Calculated properties

formula, system, functional, remark, result
an O vacancy near the interface of Al2SiO5 on GaN(0001), "2.4 Å into the amorphous Al2SiO5 from interface 1, the Ga face, (0001), of GaN against Al2SiO5, total charge 0, reaction: Si-Si + H2 → Si-H + H-Si", HISS, one path at one site in one model; the reactants have a lower arrangement; not checked against measurements, relative energy of the initial state (zero: separated neutral site and H2 gas molecule) 1.16 eV
an O vacancy near the interface of La-doped HfO2/SiO2 on Si(001), "0.3 Å into the amorphous SiO2 from interface 3, the second interface of SiO2 with HfO2, total charge 0, reaction: the O vacancy + H2 → 2 H on its cations", RPBE, one path at one site in one model; not checked against measurements, relative energy of the initial state (zero: separated neutral site and H2 gas molecule) 0.35 eV; energy of the transition state with respect to the neutral site plus free H2 0.53 eV; final-state energy relative to the isolated neutral site and gas-phase H2 -0.52 eV